Computed values

Calculations on a Zn atom (neighbours O at 1.93, 1.94, 1.97 and 2.09 Å; nearest metal Zn at 2.97 Å; 2.36 Å from the defect) at interstitial H (charge +1; as a hydroxyl; nearest metals Zn at 2.4 Å, Zn at 2.6 Å, Zn at 2.6 Å, Zn at 2.8 Å and Zn at 2.9 Å) in amorphous oxide of In and Zn in the atomic ratio 1:5 with HSE06 on r2SCAN geometries (remark: such values missed their lab check; a learned potential made the glass; includes a lasting rearrangement of the glass) yield a ⁶⁷Zn quadrupole coupling C_Q (eQV_zz/h) of 20.4 MHz and an electric field gradient asymmetry parameter of 0.22.

Calculations on a rearranged form of bare monoclinic ZrO2(001), after adsorbing 0.9 HBr per nm² (1.07 nm² cell) with r2SCAN+rVV10 yield a mean Bader charge before modification of surface O bonded to 1 H of the added atoms of -1.27 e, an average Bader charge on surface O atoms with 1 added H, after surface modification of -1.29 e, a mean O–Zr back-bond length before modification, for back bonds that stay intact, surface O bonded to 1 of the added H of 1.993 Å and a mean bond distance from surface O carrying 1 added H to its back-bonded Zr neighbors, intact bonds, after modification of 2.193 Å.

With r2SCAN+rVV10, we obtain for the etch step (*Si)(*SiH)2Si(OH) + H2O(g) + NH3(g) → (*SiH)2Si(OH)2 + *SiH + NH3(g) (H2O breaking the Si-Si back bond, with NH3 as the proton's relay) on H/Si(110) at a coverage of one H on every top-layer Si atom (lateral cell size: 1.25 nm²) (remark: the saddle covers only a later part of the step) a Si-O distance at the transition state (a bond that the reaction forms) of 1.65 Å, a N-H distance at the transition state (a bond that the reaction forms) of 1.02 Å, a Si-H distance at the transition state (a bond that the reaction forms) of 1.78 Å, a scissile O–H bond length in the transition structure of 4.40 Å, a scissile N–H bond length in the transition structure of 1.37 Å and a scissile Si–Si bond length in the transition-state geometry of 4.25 Å.

Calculations on an O atom (bonded to 3 Ga at 1.84 to 1.92 Å) in amorphous oxide of Ga and Zn in the atomic ratio 5:1 (defect-free quenched configuration #4) with r2SCAN (remark: such values missed their lab check; a learned potential made the glass) yield a ¹⁷O quadrupole coupling constant (C_Q) of 6.25 MHz and an electric field gradient asymmetry parameter of 0.22.